Simulation summary

Crystal; Case; Method; Remark; log10 of the net rate per site in s⁻¹ at 150 °C, ignoring competing reactions; log10 of the net rate per site in s⁻¹ at 250 °C, ignoring competing reactions; log10 of the net rate per site in s⁻¹ at 350 °C, ignoring competing reactions
a-Al2O3 with an OH site density of 7.2 sites/nm²; "reaction [C2F3O2]* + Mo(CO)6 → [C2F3O2]Mo(CO)5* + CO at a full inhibitor layer of CF3COOH (bound by CF3COOH + OH* → C2O2F3* + H2O; 3.6 per nm²), less one molecule per cell,, 1.11 nm² cell, gas at 10 Pa"; transition-state theory on optB88-vdW//r2SCAN+rVV10; "not checked against measurements; one patch of a glass that a learned potential made; the slab has a lower form; with estimated vibrations"; -5.2; -3.5; -2.9